When GeSc2Se2Te2 in I-4m2, tetragonal is calculated with r2SCAN, the calculated band gap is 0.62 eV.
We ran MACE-MPA-0 (machine-learned potential) on GeCdSeTe in P-6m2, hexagonal (remark: doubtful: it includes the strain energy of another functional's geometry) and found that its formation energy is -0.15 eV/atom.